Simulation summary

formula	symmetry	system	method	remark	result
(1 0 1) orthorhombic CuGaSTe surface	I2₁2₁2₁	outermost layer Te, subsurface Ga, from the bulk band edges	r2SCAN meta-GGA	-	conduction band minimum below the vacuum level 4.2 eV
Y4Ag3Au	P4/mmm	(104) surface, ending in Y4Ag3Au over Y4Ag3Au	r2SCAN meta-GGA	-	scalar surface stress ½ Tr f (positive if tensile) 1.0 N/m
t-O₂Zr	-	interstitial lithium, at the defect's most favorable μ limit	r²SCAN with HSE06 band edges	further charges may be stable	formation energy in the +1 charge state with the Fermi level at the valence band maximum -3.12 eV; formation energy in the 0 charge state with the Fermi level at the valence band maximum 2.36 eV
monoclinic silver zinc fluoride (Ag₂Zn₃F₈)	C2/m	silver antisite on the zinc site, Wyckoff site 4h, x = 0, y = 0.26, z = 0.5	r²SCAN with HSE06 band edges	-	emission linewidth at 300 K for electron capture by the 0 charge state 0.56 eV
(0 1 1) orthorhombic ordered ScSe₀.₂S₀.₈ surface	Immm	outermost layer half a layer of Se, subsurface Sc	r2SCAN meta-GGA	-	E_vac − E_F 3.3 eV
(1 0 0) orthorhombic ordered Cd₀.₂₅Zn₀.₇₅O surface	Pmn2₁	outermost layer O, subsurface 2 Zn, from the bulk band edges	r2SCAN meta-GGA	-	E_vac − E_VBM 6.4 eV
BaMg2P2	P-3m1	(10-11) surface, ending in Mg over P, from the bulk band edges	HSE06 hybrid DFT	-	E_vac − E_VBM 3.9 eV
orthorhombic barium titanium oxide (BaTi₂O₅)	Pnma	fluorine replacing oxygen, 4c site at fractional coordinates (0.1, 0.25, 0.92), growth optimized for forming this defect	r²SCAN with HSE06 band edges	further charges may be stable	energy of defect formation with the Fermi level at the gap centre -1.19 eV